Simulation summary

r²SCAN+rVV10 gives one Sc atom on free-standing graphene with a trivacancy (at the transition state for passing through) (remark: the spin state depends on the k-mesh) a local magnetic moment on the Sc atom from Hirshfeld partitioning of 0.07 Bohr magnetons and a total magnetisation of 1 Bohr magnetons.
r²SCAN+rVV10 predicts that single Sc atom on freestanding pristine monolayer 1T-TiS2 (where it lands) (remark: the spin state depends on the k-mesh) has a local magnetic moment on the Sc atom from Hirshfeld partitioning of 0.05 Bohr magnetons and a total magnetisation of 2.03 Bohr magnetons.
r²SCAN+rVV10 predicts that single Sc atom on freestanding pristine monolayer 1T-PtSe2 (at the transition state for passing through) (remark: the spin state depends on the k-mesh) has a local magnetic moment on the Sc atom from Hirshfeld partitioning of 0.04 Bohr magnetons and a total magnetisation of 1 Bohr magnetons.